First-principles data

Compound  Symmetry  Case  Method  Result
Mo2GeSi3  P4/nmm  -  PBEsol+DMFT  largest lasting moment of a d shell in the paramagnet 0.052 μB; largest instantaneous moment of a d shell 1.682 μB; mass enhancement of the quasiparticles 1.059
AgNi2AlO4  I-42m  at the lattice parameters of AgZn2AlO4  PBEsol+DMFT  largest lasting moment of a d shell in the paramagnet 1.922 μB; largest instantaneous moment of a d shell 1.948 μB
Heusler Co2MnGa  -  -  PBEsol+DMFT  largest lasting moment of a d shell in the paramagnet 3.296 μB; largest instantaneous moment of a d shell 3.507 μB
MoW3  P4/mmm  -  PBEsol+DMFT  largest lasting moment of a d shell in the paramagnet 0.058 μB; largest instantaneous moment of a d shell 1.713 μB; mass enhancement of the quasiparticles 1.026
MgCuNiAl  F-43m  -  PBEsol+DMFT  largest lasting moment of a d shell in the paramagnet 0.047 μB; largest instantaneous moment of a d shell 0.893 μB; mass enhancement of the quasiparticles 1.119
Ta2VC2Si  I4mm  -  PBEsol+DMFT  largest lasting moment of a d shell in the paramagnet 0.145 μB; largest instantaneous moment of a d shell 1.737 μB; mass enhancement of the quasiparticles 1.077
Rb3Cr3SeS5  Cm  -  PBEsol+DMFT  largest lasting moment of a d shell in the paramagnet 3.173 μB; largest instantaneous moment of a d shell 3.371 μB
MnCuGa  P6_3/mmc  (11-20) biaxial strain, ε∥ = +2.4%, ε⊥ = 0  PBEsol+DMFT  largest lasting moment of a d shell in the paramagnet 3.426 μB; largest instantaneous moment of a d shell 3.595 μB
SrPdMnGe2  F222  -  PBEsol+DMFT  largest lasting moment of a d shell in the paramagnet 2.991 μB; largest instantaneous moment of a d shell 3.283 μB
Ti3IrCo2  P4/mmm  -  PBEsol+DMFT  largest lasting moment of a d shell in the paramagnet 0.471 μB; largest instantaneous moment of a d shell 1.626 μB; mass enhancement of the quasiparticles 1.526
Ta4ZrVN6  P-6  -  PBEsol+DMFT  largest lasting moment of a d shell in the paramagnet 0.099 μB; largest instantaneous moment of a d shell 1.680 μB; mass enhancement of the quasiparticles 1.056
NiAs-type vanadium phosphide  -  starting from the NiAs-type structure  PBEsol+DMFT  largest lasting moment of a d shell in the paramagnet 0.267 μB; largest instantaneous moment of a d shell 1.870 μB; mass enhancement of the quasiparticles 1.344